* (001)-oriented theta-CuGa<sub>2</sub> surface, film thickness 5.8 Å: PBEsol average DOS within approximately ±0.2 eV of the Fermi level 0.494 states/eV per atom